| compound | symmetry | system | theory | result |
|---|---|---|---|---|
| Ba₂ZrNbO₆ | P4/mmm, #123 | - | PBEsol+DMFT | largest screened d-shell local moment in the paramagnetic phase 0.369 μB; largest instantaneous d-shell magnetic moment 1.472 μB; m*/m_band 1.358 |
| Nb₂AlMo | Fm3̄m, #225 | - | PBEsol+DMFT | largest screened d-shell local moment in the paramagnetic phase 0.172 μB; largest instantaneous d-shell magnetic moment 1.751 μB; m*/m_band 1.123 |
| C₂H₈MnN₂O₄Te₂ | P2₁/c, #14 | external pressure of 8 GPa | PBEsol+DMFT | largest screened d-shell local moment in the paramagnetic phase 4.784 μB; largest instantaneous d-shell magnetic moment 4.807 μB |
| IrAgPtNiAl₄ | Pmmm, #47 | - | PBEsol+DMFT | largest screened d-shell local moment in the paramagnetic phase 0.043 μB; largest instantaneous d-shell magnetic moment 0.939 μB; m*/m_band 1.062 |
| Ru₂PO₅ | I4₁/amd, #141 | constrained to the Fe₂PO₅ lattice | PBEsol+DMFT | largest screened d-shell local moment in the paramagnetic phase 0.114 μB; largest instantaneous d-shell magnetic moment 1.103 μB; m*/m_band 1.305 |
| FePtNi₁₄ | Amm2, #38 | -1.5% biaxial strain parallel to (100) | PBEsol+DMFT | largest screened d-shell local moment in the paramagnetic phase 2.512 μB; largest instantaneous d-shell magnetic moment 2.760 μB |
| Co6NiGe4 | P3m1 | - | PBEsol+DMFT | largest screened d-shell local moment in the paramagnetic phase 0.552 μB; largest instantaneous d-shell magnetic moment 1.508 μB; m*/m_band 1.706 |
| TiCoGe | P6̄2m, #189 | external pressure of 10 GPa | PBEsol+DMFT | largest screened d-shell local moment in the paramagnetic phase 0.248 μB; largest instantaneous d-shell magnetic moment 1.613 μB; m*/m_band 1.371 |
| HfVO₄ | P4̄2₁m, #113 | constrained to the HfNbO₄ lattice | PBEsol+DMFT | largest screened d-shell local moment in the paramagnetic phase 0.956 μB; largest instantaneous d-shell magnetic moment 1.548 μB |
| TaPd₂Al | P6₃/mmc, #194 | - | PBEsol+DMFT | largest screened d-shell local moment in the paramagnetic phase 0.021 μB; largest instantaneous d-shell magnetic moment 0.810 μB; m*/m_band 1.017 |
| Zr₆FeNi | I4/mmm, #139 | - | PBEsol+DMFT | largest screened d-shell local moment in the paramagnetic phase 0.617 μB; largest instantaneous d-shell magnetic moment 1.823 μB; m*/m_band 1.252 |
| Sc6RuSe2 | P-62m | - | PBEsol+DMFT | largest screened d-shell local moment in the paramagnetic phase 0.049 μB; largest instantaneous d-shell magnetic moment 1.478 μB; m*/m_band 1.013 |
| Mo₂HfVN₄ | R3m, #160 | - | PBEsol+DMFT | largest screened d-shell local moment in the paramagnetic phase 0.372 μB; largest instantaneous d-shell magnetic moment 1.720 μB; m*/m_band 1.315 |
| Co₃Pd₂Fe₃ | P3m1, #156 | constrained to the Co₃Pd₂Ge₃ lattice | PBEsol+DMFT | largest screened d-shell local moment in the paramagnetic phase 2.567 μB; largest instantaneous d-shell magnetic moment 2.787 μB |
| Zr₄Fe₇Ge₆ | Im3̄m, #229 | +3% biaxial strain parallel to (001) | PBEsol+DMFT | largest screened d-shell local moment in the paramagnetic phase 1.260 μB; largest instantaneous d-shell magnetic moment 2.101 μB; m*/m_band 2.678 |
| CaFeSi2 | Cmcm | at 5 GPa | PBEsol+DMFT | largest screened d-shell local moment in the paramagnetic phase 0.469 μB; largest instantaneous d-shell magnetic moment 1.686 μB; m*/m_band 1.456 |
| RhTeBr | P3m1, #156 | - | PBEsol+DMFT | largest screened d-shell local moment in the paramagnetic phase 0.000 μB; largest instantaneous d-shell magnetic moment 1.153 μB |
| Ti₂Ag₃ | I4/mmm, #139 | - | PBEsol+DMFT | largest screened d-shell local moment in the paramagnetic phase 0.662 μB; largest instantaneous d-shell magnetic moment 1.792 μB; m*/m_band 1.629 |
| Zn₂SbTi₃O₈ | R3̄m, #166 | (101̄0)-plane biaxial strain: +2%, cell clamped out of plane | PBEsol+DMFT | largest screened d-shell local moment in the paramagnetic phase 0.353 μB; largest instantaneous d-shell magnetic moment 1.335 μB; m*/m_band 1.615 |
| V₅Se₂S₂ | C2/m, #12 | - | PBEsol+DMFT | largest screened d-shell local moment in the paramagnetic phase 0.300 μB; largest instantaneous d-shell magnetic moment 1.900 μB; m*/m_band 1.356 |
| Ni₂FeCo | I4̄m2, #119 | - | PBEsol+DMFT | largest screened d-shell local moment in the paramagnetic phase 2.133 μB; largest instantaneous d-shell magnetic moment 2.524 μB |
| Y3Ni2Au3 | P-62m | - | PBEsol+DMFT | largest screened d-shell local moment in the paramagnetic phase 0.023 μB; largest instantaneous d-shell magnetic moment 0.975 μB; m*/m_band 1.067 |
| TiS₃ | P2₁/m, #11 | - | PBEsol+DMFT | largest screened d-shell local moment in the paramagnetic phase 0.044 μB; largest instantaneous d-shell magnetic moment 1.487 μB |
| Co₄Cu₅Ni | P2/m, #10 | - | PBEsol+DMFT | largest screened d-shell local moment in the paramagnetic phase 1.253 μB; largest instantaneous d-shell magnetic moment 1.709 μB; m*/m_band 3.795 |